DFT results

| crystal | case | theory | remark | log10 of the zero-point-corrected forward rate per second (at 125 °C) | log10 of the zero-point-corrected forward rate per second (at 400 °C) | log10 of the zero-point-corrected reverse rate per second (at 125 °C) | log10 of the zero-point-corrected reverse rate per second (at 400 °C) |
|---|---|---|---|---|---|---|---|
| Si dangling bond with mixed Ge/O/Si backbonding near the interface of a HfO2/SiO2 stack on Si0.75Ge0.25(001) pseudomorphic to Si | 0.6 Å into the Si0.75Ge0.25 from interface 1, the upper (001) face of Si0.75Ge0.25 against SiO2, total charge 0, reaction: Si-F + H2O → Si-OH + HF | RPBE + transition-state theory with a kT/h prefactor | one path at one site in one model; more than one step, with one saddle converged; not checked against measurements | -27.6 | -10.8 | -4.9 | 2.6 |
| near-interface O vacancy in Si4O5N2/Si(001) | 1.9 Å into the amorphous Si4O5N2 from interface 1, total charge 0, reaction: among the atoms of Si-Si + H2O, a step that breaks Si-Si and O-H and forms Si-H and Si-H | RPBE + transition-state theory with a kT/h prefactor | one path at one site in one model; a more direct path may be much lower; not checked against measurements | 5.4 | 8.7 | 6.3 | 9.3 |